Computed values

CaMgV4O10 in Amm2; PBEsol; highest phonon frequency at q = 0 for the cell used in the calculation 998.9 cm-1; largest local magnetic moment (spin contribution) 0.748 Bohr magnetons
tetragonal CoGaGe in P4/nmm, tetragonal; LDA; magnetization M 0.1 Bohr magnetons per atom
enargite-type copper selenophosphate, Pb_Cu (site 1 of 2), 1-in-12 replacement; r2SCAN+rVV10; ΔE_sub 0.8 eV
monoclinic Y₂ZnSn in P2₁/m, monoclinic; BEEF-vdW (remark: doubtful: it includes the strain energy of another functional's geometry); heat of formation -0.5 eV atom⁻¹
tetragonal V₂Ru in I4/mmm, tetragonal, neutral Bᵢ, cell size N_atoms = 27; r2SCAN+D3(BJ)-ATM; DOS near E_F (about ±0.4 eV) 0.795 states/eV per atom
Ta5W4Pd in P4/mmm, (101) surface, 12.7 Å film; HSE06; work function Φ 3.9 eV
tetragonal MgCdZn₂Se₄ in I4̄2m, tetragonal, P_Se, 1-in-16 replacement; r2SCAN+D4; ΔE_sub 2.4 eV
orthorhombic MnTiO₃ (manganese(II) titanate) in Pnma, orthorhombic, (001)-oriented surface, thickness t = 10.2 Å; PET-OMat-S (machine-learned potential) (remark: not the ground state); specific surface energy 0.8 J/m2
AuAg8 in I4/mmm, (100) surface, 17.2 Å film; PBEsol; DOS near E_F (about ±0.2 eV) 0.345 states/eV per atom
tetragonal HfZr₅In₄ in P4/mmm, tetragonal; r2SCAN+SOC; computed bandgap 0.0 eV
tetragonal Co₂PdSi₂ (100) surface in P4/mbm, tetragonal, thickness t = 6.6 Å; r2SCAN+rVV10; magnetization M 0.3 Bohr magnetons per atom
monoclinic LaHfNbN₃ in P2₁/m, monoclinic, neutral Vac_Nb, 24-atom supercell, referenced to the pure elements; HSE06 (remark: doubtful: it includes the strain energy of another functional's geometry); formation energy E_f 3.0 eV
orthorhombic CoAg₂Cu in Pmm2, orthorhombic; r²SCAN; lattice parameter along the a axis 2.689 Å; length of lattice vector b 4.517 Å; cell length c 4.794 Å
tetragonal RhNi₄ in I4/m, tetragonal; PBEsol; lattice parameter along the a axis 5.611 Å; cell length c 3.537 Å; D_calc 10.07 g/cm³; ⟨d_NN⟩ 2.474 Å; shortest interatomic distance 2.466 Å
orthorhombic PtGeS (010) surface in Pca2₁, orthorhombic, thickness t = 11.8 Å; PBEsol; EA 4.4 eV
IrPdSi2 in Pmc21; PBEsol; DOS near E_F (about ±0.2 eV) 0.205 states/eV per atom
orthorhombic CaAu₂Al (100) surface in Pnma, orthorhombic, thickness t = 7.5 Å; r²SCAN; DOS near E_F (about ±0.2 eV) 0.474 states/eV per atom
triclinic Zn₂SiGeP₃Sb in P1, triclinic; HSE06; volume 21 Å³/atom
YbZnPb in P63mc, (10-10) surface, 16.3 Å film; PBEsol; computed bandgap 0.0 eV
hexagonal InAl₂P₂As in P6₃mc, hexagonal; DD-RSH-CAM; computed largest E_g near the Fermi energy 1.621 eV; computed energy gap between occupied and unoccupied states 1.621 eV
tetragonal MoPt₃ in P4/mmm, tetragonal, neutral Vac_Pt (next to 12 Pt), 36-atom supercell, Mo-rich conditions; LDA (remark: doubtful: it includes the strain energy of another functional's geometry); formation energy E_f 1.5 eV
cubic TiFe₄Au in F4̄3m, cubic, neutral Vac_Au, cell size N_atoms = 24; PBEsol+DMFT; max. long-lived d moment (PM state) 1.385 Bohr magnetons; maximum instantaneous local moment of a d shell 2.159 Bohr magnetons
rhombohedral SrMg₂Zn₂Ge₂ in R3̄m, rhombohedral, Li_Zn, 1-in-8 replacement; vdW-DF-C09 (remark: doubtful); DOS near E_F (about ±0.4 eV) 0.237 states/eV per atom
ScCoC2 in P4/nmm, (100) surface, 15.0 Å film; PBEsol; work function Φ 4.0 eV
Hf₂PtSe₃Te₃, neutral Vac_Hf (next to 3 Se and 3 Te) in a sheet, 27-atom supercell, referenced to the pure elements; HSE06 (remark: doubtful: it includes the strain energy of another functional's geometry); formation energy E_f 6.5 eV
tetragonal V₃Ga₂ (100) surface in P4/mbm, tetragonal, thickness t = 13.0 Å; HSE06; computed bandgap 0.0 eV
Sc2PtPd in Fm-3m, (110) surface, 6.9 Å film; r²SCAN; DOS near E_F (about ±0.2 eV) 0.715 states/eV per atom
monoclinic Ti₂Sn₃Se₁₀ in C2/m, monoclinic, 2D sheet, 1-layer slab; r2SCAN+D3(BJ); cleavage energy E_cl 0.3 J/m2
orthorhombic RbSb (001) surface in P2₁2₁2₁, orthorhombic, thickness t = 19.1 Å; PBEsol; computed smallest valence-to-conduction band gap at the same k-point 0.724 eV; vs experiment: bulk RbSb (P212121): band gap 0.88 eV
rhombohedral Pd₂Sn₄Sb in R3̄m, rhombohedral, Co_Pd, 1-in-8 replacement; PBEsol+DMFT; max. long-lived d moment (PM state) 0.228 Bohr magnetons; maximum instantaneous local moment of a d shell 1.379 Bohr magnetons
SrPdP in P63/mmc, (11-20) surface, 10.2 Å film; HSE03 (remark: doubtful: it includes the strain energy of another functional's geometry); specific surface energy 1.1 J/m2
trigonal HgZn₃S₃Se in P3m1, trigonal, Ag_Hg (next to 4 S), 12.5% Ag-doped; PBEsol+D3(BJ) (remark: doubtful); computed largest E_g near the Fermi energy 0.288 eV